According to PBE, Mg3Cu3As4 (space group P-43m, no. 215) has a V/N of 20.5 Å³/atom. According to rigid-ion Morse (force field), BaCaSn2O6 (space group Amm2) has a V/N of 13.5 Å³/atom.